| Compound | Theory | Formation energy referenced to the atom in crystalline Si [eV] |
|---|---|---|
| Si hopping along O-Si⁴⁺-O at a rough Si(001)/SiO2 interface (around 22: Si-O-Si 145° and 130°) | r²SCAN (VASP, on a learned potential's structure, cutoff ev: 700) | 4.75 |